First-principles data

amorphous SiCN:H with a hydrogen content of 39 at.% (simulation cell Si36N22C28H54), one Ne atom, at one cell's bottleneck, centred 2 Å from the nearest atom of the undisturbed glass, closest contact Ne to H 2.13 Å
functional: r²SCAN+rVV10
remark: the glass is a bond-switching model
length of the hop over the barrier: 5.4 Å
largest net move of an atom of the glass in the hop over the barrier: 0.2 Å
barrier of that single hop from its shallower side (at coarser settings): 0.18 eV
barrier of that single hop from its deeper side (at coarser settings): 0.19 eV

a-SiO2, one H2 molecule, at one cell's bottleneck, in a ring of 9 Si and 9 O atoms, centred 2.25 Å from the nearest atom of the undisturbed glass, closest contact H to O 2.18 Å
functional: r²SCAN+rVV10
remark: a learned potential made the glass
length of the hop over the barrier: 5.4 Å
largest net move of an atom of the glass in the hop over the barrier: 0.1 Å
barrier of that single hop from its shallower side (at coarser settings): 0.38 eV
barrier of that single hop from its deeper side (at coarser settings): 0.42 eV

a-Si:H supercell of composition H12Si108 (hydrogen atomic fraction 10%), one N2 molecule, at one cell's bottleneck, in a ring of 11 Si atoms, centred 1.28 Å from the nearest atom of the undisturbed glass, closest contact N to H 2.22 Å
functional: r²SCAN+rVV10
remark: a learned potential made the glass; for the intact gas, which may also react with the glass; the gas is partly an ion, which semilocal DFT favours
length of the hop over the barrier: 2.3 Å
largest net move of an atom of the glass in the hop over the barrier: 0.7 Å
barrier of that single hop from its shallower side (at coarser settings): 0.02 eV
barrier of that single hop from its deeper side (at coarser settings): 0.65 eV

porous organosilicate glass (SiCOH) with two methyl groups to three Si (modelled as Si27C18O45H54), one Ar atom, at one cell's bottleneck, centred 2.94 Å from the nearest atom of the undisturbed glass, closest contact Ar to H 2.98 Å
functional: r²SCAN+rVV10
remark: the glass is a bond-switching model
length of the hop over the barrier: 3.6 Å
largest net move of an atom of the glass in the hop over the barrier: 0.1 Å
barrier of that single hop from its shallower side (at coarser settings): 0.01 eV
barrier of that single hop from its deeper side (at coarser settings): 0.07 eV

amorphous HfSiO4, one Ne atom, at one cell's bottleneck, in a ring of 2 Hf, 4 Si and 6 O atoms, centred 1.85 Å from the nearest atom of the undisturbed glass, closest contact Ne to O 2.29 Å
functional: r²SCAN+rVV10
remark: a learned potential made the glass
length of the hop over the barrier: 5.6 Å
largest net move of an atom of the glass in the hop over the barrier: 0.1 Å
barrier of that single hop from its shallower side (at coarser settings): 0.66 eV
barrier of that single hop from its deeper side (at coarser settings): 0.93 eV

hydrogenated amorphous silicon nitride (SiN:H) with 20% H (modelled as Si44N62H26), one NH3 molecule, at one cell's bottleneck, in a ring of 6 Si and 6 N atoms, centred 0.63 Å from the nearest atom of the undisturbed glass, closest contact H to N 1.76 Å
functional: r²SCAN+rVV10
remark: the glass is a bond-switching model; for the intact gas, which may also react with the glass
length of the hop over the barrier: 2.3 Å
largest net move of an atom of the glass in the hop over the barrier: 1.2 Å
barrier of that single hop from its shallower side (at coarser settings): 0.05 eV
barrier of that single hop from its deeper side (at coarser settings): 1.36 eV

glassy phosphosilicate network of composition Si32P4O74 with 0.125 P atoms per Si, one H2O molecule, at one cell's bottleneck, in a ring of 7 Si, 2 P and 9 O atoms, centred 2.13 Å from the nearest atom of the undisturbed glass, closest contact H to O 1.72 Å
functional: r²SCAN+rVV10
remark: the glass is a bond-switching model
length of the hop over the barrier: 3.6 Å
largest net move of an atom of the glass in the hop over the barrier: 0.6 Å
barrier of that single hop from its shallower side (at coarser settings): 0.28 eV
barrier of that single hop from its deeper side (at coarser settings): 0.56 eV

amorphous HfO2, one Kr atom, at one cell's bottleneck, in a ring of 5 Hf and 5 O atoms, centred 0.69 Å from the nearest atom of the undisturbed glass, closest contact Kr to Hf 2.53 Å
functional: r²SCAN+rVV10
remark: a learned potential made the glass; bonds of the glass change; a lower path may be missing
length of the hop over the barrier: 1.5 Å
largest net move of an atom of the glass in the hop over the barrier: 1.9 Å
barrier of that single hop from its shallower side (at coarser settings): 0.69 eV
barrier of that single hop from its deeper side (at coarser settings): 2.88 eV

amorphous SiO2 with one OH group to six Si (modelled as Si36O75H6), one CH4 molecule, at one cell's bottleneck, in a ring of 12 Si and 12 O atoms, centred 2.35 Å from the nearest atom of the undisturbed glass, closest contact H to O 2.11 Å
functional: r²SCAN+rVV10
remark: the glass is a bond-switching model
length of the hop over the barrier: 3.6 Å
largest net move of an atom of the glass in the hop over the barrier: 0.9 Å
barrier of that single hop from its shallower side (at coarser settings): 0.16 eV
barrier of that single hop from its deeper side (at coarser settings): 1.00 eV

SiOₓ glass (x = 1.5, simulated as Si44O66), one H2O molecule, at one cell's bottleneck, in a ring of 10 Si and 9 O atoms, centred 2.52 Å from the nearest atom of the undisturbed glass, closest contact H to O 1.76 Å
functional: r²SCAN+rVV10
remark: the glass is a bond-switching model
length of the hop over the barrier: 3.2 Å
largest net move of an atom of the glass in the hop over the barrier: 0.1 Å
barrier of that single hop from its shallower side (at coarser settings): 0.08 eV
barrier of that single hop from its deeper side (at coarser settings): 0.25 eV

hydrogen-free a-SiOC containing 9 at.% carbon (Si42C10O64 cell), one HCl molecule, at one cell's bottleneck, in a ring of 10 Si, 1 C and 9 O atoms, centred 2.32 Å from the nearest atom of the undisturbed glass, closest contact H to O 1.65 Å
functional: r²SCAN+rVV10
remark: the glass is a bond-switching model; for the intact gas, which may also react with the glass; the top is approximate, as no saddle converged
length of the hop over the barrier: 4.9 Å
largest net move of an atom of the glass in the hop over the barrier: 0.3 Å
barrier of that single hop from its shallower side (at coarser settings): 0.87 eV
barrier of that single hop from its deeper side (at coarser settings): 1.00 eV

a-SiOCN containing 11 at.% H (Si40O40N18C10H14 cell), one triplet O2 molecule, at one cell's bottleneck, in a ring of 8 Si, 1 C, 2 N and 5 O atoms, centred 2.12 Å from the nearest atom of the undisturbed glass, closest contact O to H 2.27 Å
functional: r²SCAN+rVV10
remark: the glass is a bond-switching model; the search can miss sites where the gas takes an electron or reacts
length of the hop over the barrier: 5.4 Å
largest net move of an atom of the glass in the hop over the barrier: 0.0 Å
barrier of that single hop from its shallower side (at coarser settings): 0.38 eV
barrier of that single hop from its deeper side (at coarser settings): 0.38 eV

amorphous SiC:H dielectric whose H atomic fraction is 42% (represented by Si40C44H60), one H2 molecule, at one cell's bottleneck, centred 1.78 Å from the nearest atom of the undisturbed glass, closest contact H to H 1.68 Å
functional: r²SCAN+rVV10
remark: the glass is a bond-switching model
length of the hop over the barrier: 3.9 Å
largest net move of an atom of the glass in the hop over the barrier: 0.1 Å
barrier of that single hop from its shallower side (at coarser settings): 0.42 eV
barrier of that single hop from its deeper side (at coarser settings): 0.48 eV

amorphous SiOₓ with x = 1.75 (modelled as Si40O70), one H2O molecule, at one cell's bottleneck, in a ring of 7 Si and 6 O atoms, centred 1.98 Å from the nearest atom of the undisturbed glass, closest contact H to O 1.80 Å
functional: r²SCAN+rVV10
remark: the glass is a bond-switching model
length of the hop over the barrier: 2.8 Å
largest net move of an atom of the glass in the hop over the barrier: 0.5 Å
barrier of that single hop from its shallower side (at coarser settings): 0.16 eV
barrier of that single hop from its deeper side (at coarser settings): 0.46 eV

organosilicate glass (SiCOH) with one methyl group to each Si (modelled as Si22C22O33H66), one NH3 molecule, at one cell's bottleneck, centred 2.1 Å from the nearest atom of the undisturbed glass, closest contact H to H 2.14 Å
functional: r²SCAN+rVV10
remark: the glass is a bond-switching model; the gas only turns or shifts at the saddle; one of the path's saddles is unconfirmed, so the barrier may be too low; a lower path may be missing
length of the hop over the barrier: 0.4 Å
largest net move of an atom of the glass in the hop over the barrier: 3.3 Å
barrier of that single hop from its shallower side (at coarser settings): 0.21 eV
barrier of that single hop from its deeper side (at coarser settings): 0.29 eV

a-MgSiO3, one H2 molecule, at one cell's bottleneck, in a ring of 1 Mg, 4 Si and 5 O atoms, centred 1.74 Å from the nearest atom of the undisturbed glass, closest contact H to O 2.10 Å
functional: r²SCAN+rVV10
remark: a learned potential made the glass
length of the hop over the barrier: 5.7 Å
largest net move of an atom of the glass in the hop over the barrier: 0.1 Å
barrier of that single hop from its shallower side (at coarser settings): 1.38 eV
barrier of that single hop from its deeper side (at coarser settings): 1.44 eV

a-BN with sp² hybridization, one N2 molecule, at one cell's bottleneck, in a ring of 8 B and 8 N atoms, centred 2.1 Å from the nearest atom of the undisturbed glass, closest contact N to B 1.97 Å
functional: r²SCAN+rVV10
remark: the glass is a bond-switching model; for the intact gas, which may also react with the glass
length of the hop over the barrier: 3.1 Å
largest net move of an atom of the glass in the hop over the barrier: 0.3 Å
barrier of that single hop from its shallower side (at coarser settings): 0.01 eV
barrier of that single hop from its deeper side (at coarser settings): 1.57 eV

a-SiBCN containing 8 at.% H (Si28B24N54C8H10 cell), one He atom, at one cell's bottleneck, in a ring of 5 Si, 2 B and 7 N atoms, centred 1.64 Å from the nearest atom of the undisturbed glass, closest contact He to H 1.75 Å
functional: r²SCAN+rVV10
remark: the glass is a bond-switching model
length of the hop over the barrier: 6.1 Å
largest net move of an atom of the glass in the hop over the barrier: 0.0 Å
barrier of that single hop from its shallower side (at coarser settings): 0.30 eV
barrier of that single hop from its deeper side (at coarser settings): 0.31 eV

organosilicate glass (SiCOH) with CH2 as a quarter of its bridges (modelled as Si32C16O48H32), one NO molecule, at one cell's bottleneck, centred 1.82 Å from the nearest atom of the undisturbed glass, closest contact O to H 2.21 Å
functional: r²SCAN+rVV10
remark: the glass is a bond-switching model; the search can miss sites where the gas takes an electron or reacts
length of the hop over the barrier: 6.2 Å
largest net move of an atom of the glass in the hop over the barrier: 0.4 Å
barrier of that single hop from its shallower side (at coarser settings): 0.31 eV
barrier of that single hop from its deeper side (at coarser settings): 0.33 eV

fluorinated silicate glass (SiOF) containing 7 at.% F (Si36F8O68 cell), one triplet O2 molecule, at one cell's bottleneck, in a ring of 8 Si and 8 O atoms, centred 2.46 Å from the nearest atom of the undisturbed glass, closest contact O to O 2.63 Å
functional: r²SCAN+rVV10
remark: the glass is a bond-switching model; the search can miss sites where the gas takes an electron or reacts; the top is approximate, as no saddle converged
length of the hop over the barrier: 6.1 Å
largest net move of an atom of the glass in the hop over the barrier: 0.3 Å
barrier of that single hop from its shallower side (at coarser settings): 0.28 eV
barrier of that single hop from its deeper side (at coarser settings): 0.36 eV

borophosphosilicate glass with a 3:2:14 molar ratio of boron to phosphorus to silicon (model composition Si28B6P4O75), one Ne atom, at one cell's bottleneck, in a ring of 5 Si, 1 B, 1 P and 7 O atoms, centred 2.25 Å from the nearest atom of the undisturbed glass, closest contact Ne to B 2.47 Å
functional: r²SCAN+rVV10
remark: the glass is a bond-switching model
length of the hop over the barrier: 6.1 Å
largest net move of an atom of the glass in the hop over the barrier: 0.0 Å
barrier of that single hop from its shallower side (at coarser settings): 0.33 eV
barrier of that single hop from its deeper side (at coarser settings): 0.33 eV

hydrogenated amorphous carbon (a-C:H, 36 at.% H, C96H54 cell), one HCl molecule, at one cell's bottleneck, in a ring of 27 C atoms, centred 1.48 Å from the nearest atom of the undisturbed glass, closest contact H to C 1.45 Å
functional: r²SCAN+rVV10
remark: the glass is a bond-switching model; for the intact gas, which may also react with the glass
length of the hop over the barrier: 10.2 Å
largest net move of an atom of the glass in the hop over the barrier: 0.0 Å
barrier of that single hop from its shallower side (at coarser settings): 3.97 eV
barrier of that single hop from its deeper side (at coarser settings): 3.98 eV

amorphous Al2O3, one Ar atom, at one cell's bottleneck, in a ring of 6 Al and 6 O atoms, centred 0.88 Å from the nearest atom of the undisturbed glass, closest contact Ar to Al 2.22 Å
functional: r²SCAN+rVV10
remark: a learned potential made the glass; bonds of the glass change; a lower path may be missing
length of the hop over the barrier: 5.5 Å
largest net move of an atom of the glass in the hop over the barrier: 0.3 Å
barrier of that single hop from its shallower side (at coarser settings): 3.58 eV
barrier of that single hop from its deeper side (at coarser settings): 4.74 eV

a-Ga2O3, one H2 molecule, at one cell's bottleneck, in a ring of 5 Ga and 5 O atoms, centred 1.58 Å from the nearest atom of the undisturbed glass, closest contact H to O 1.95 Å
functional: r²SCAN+rVV10
remark: a learned potential made the glass; bonds of the glass change; for the intact gas, which may also react with the glass
length of the hop over the barrier: 3.3 Å
largest net move of an atom of the glass in the hop over the barrier: 0.3 Å
barrier of that single hop from its shallower side (at coarser settings): 0.44 eV
barrier of that single hop from its deeper side (at coarser settings): 1.34 eV